Compound, Symmetry, Method, T_c obtained from the isotropic Eliashberg equations with the r²SCAN functional [K], experimental value
HfGe2, Cmcm, isotropic Eliashberg theory in r²SCAN, 0.0, superconducting temperature 2.2 K